crystal	case	theory	remark	result
dissociation of adsorbed CH3CCH into adsorbed CH3CC and H on the Al/Co-terminated CoAl(110) surface	-	harmonic transition-state theory on rev-vdW-DF2	this method missed its lab check on barriers	log10 k_fwd (s⁻¹) at 200 °C 4.9; log10 k_fwd (s⁻¹) at 300 °C 6.5; log10 k_fwd (s⁻¹) at 400 °C 7.7; log10 of the reverse reaction rate per site in s⁻¹ at unit coverages and 300 °C 5.5; log10 of the reactive sticking coefficient at 300 °C 0.0
reaction Ru(cymene)(chd)* → Ru(cyclo[C(C(CH3)2)CHCHC(CH3)CHCH])(chd)* + H* on Ru(0001)	chd: 1,3-cyclohexadiene, cymene: p-cymene	harmonic transition-state theory on RPBE//rev-vdW-DF2	the reactant is unbound in this method, so this means little	log10 k_fwd (s⁻¹) at 200 °C 9.4; log10 k_fwd (s⁻¹) at 300 °C 10.0; log10 k_fwd (s⁻¹) at 400 °C 10.5
SiI3CH3(ads) → SiI2CH3(ads) + I(ads) on Si-terminated NbSi2(10-12)	-	harmonic transition-state theory on r2SCAN+rVV10//rev-vdW-DF2	the same calculation in rev-vdW-DF2 missed its lab check on barriers; an adsorbed state has a lower form, perhaps behind a barrier	log10 k_fwd (s⁻¹) at 200 °C 9.8; log10 k_fwd (s⁻¹) at 300 °C 10.3; log10 k_fwd (s⁻¹) at 400 °C 10.6
dissociation of adsorbed SiH3I into adsorbed SiH2I and H on the Co/Si-terminated CoSi(100) surface	-	harmonic transition-state theory on RPBE//rev-vdW-DF2	it probably has a faster way to split	log10 k_fwd (s⁻¹) at 200 °C 10.4; log10 k_fwd (s⁻¹) at 300 °C 11.0; log10 k_fwd (s⁻¹) at 400 °C 11.3; log10 of the reverse reaction rate per site in s⁻¹ at unit coverages and 300 °C 9.4; log10 of the reactive sticking coefficient at 300 °C 0.0